Computed values

| crystal | system | theory | remark | distance between Ta and its nearest C neighbour [Å] | k_stretch(Ta–C) for the nearest C [eV/Å²] | d(Ta–C) for the 2nd–3rd nearest C atoms [Å] | Ta–C stretching force constant for the 2nd to 3rd nearest C atoms [eV/Å²] | distance between Ta and its nearest Si neighbour [Å] | k_stretch(Ta–Si) for the nearest Si [eV/Å²] |
|---|---|---|---|---|---|---|---|---|---|
| 4H-SiC | Ta_i, 4H polytype, charge state +3 | HSE06 hybrid DFT | from a small supercell, whose images affect the defect strongly | 1.92 | 22.3 | 2.18 | 11.7 | 2.25 | 19.9 |